Simulation summary

ωB97X-D3(BJ) run on gaseous MoCl4(NEtMe)⁺, singlet, cation of: tetrachloro(ethylmethylamido)molybdenum (remark: the ion is at best metastable) finished: θ_max(Cl–Mo–N) = 119 deg